Formula & System & Functional & Remark & Calculated centroid of the second-lowest majority-spin Mn-d-derived gap state relative to E$_{VBM}$ [eV] & Calculated bottom of the second-lowest majority-spin Mn d level in the gap (above the valence band edge) [eV] & Calculated top of the second-lowest majority-spin Mn d level in the gap (above the valence band edge) [eV] & Occupation of the second-lowest Mn d gap level in the majority-spin channel [%] & Share on Mn of the second-lowest majority-spin Mn d level in the gap [%] \\
\hline
Mn-doped 4H-SiC (P6₃mc, 3.0×10²¹ cm⁻³, 6.25% of Si sites substituted) & uncharged dopants in a regular array, each on a quasi-cubic site next to 4 carbon atoms, r2SCAN lattice as before doping, 3m symmetry at the dopant, SOC ignored & TASK on r2SCAN geometries & not checked against measurements; another form is close in energy, and other methods may prefer it & 1.93 & 1.67 & 2.22 & 0.0 & 42 \\